1. cubic Cs2KIrBr6 in Fm-3m, arsenic atom occupying an iridium lattice site, 1 out of 4: SCAN0 theoretical widest gap near the Fermi level 4.117 eV, theoretical gap between filled and empty levels 4.117 eV
2. rhombohedral SnZrCl6 in R-3: HISS theoretical widest gap near the Fermi level 3.764 eV, theoretical gap between filled and empty levels 3.764 eV
3. monoclinic SnSeTe in C2/m, (100) facet, 17.5 Å thick: PBEsol work function 5.13 eV
4. monoclinic HgO in C2/c, neutral mercury vacancy defect, 36-atom simulation cell, Hg-rich chemical potentials: r²SCAN+D3(BJ)+SOC (remark: doubtful: it includes the strain energy of another functional's geometry) formation energy 2.44 eV
5. CaMg2LaAg4 in R-3m, neutral La vacancy, 32-atom cell, from the pure elements: PBEsol formation energy 1.50 eV
6. Ca8Sb5P in I-4, neutral Sb vacancy (site 1 of 2), 28-atom cell: PBEsol density of states within about 0.4 eV of the Fermi level 0.338 states/eV per atom
7. tetragonal BaAg2BiP in P4/nmm, gold atom occupying a silver lattice site (4-fold site), 1 out of 16: PET-OMAD-S (machine-learned potential) substitution energy -0.02 eV
8. tetragonal Zn3SSe2 in I-4m2, (100) facet, 3.9 Å thick: PBEsol ionization potential 5.77 eV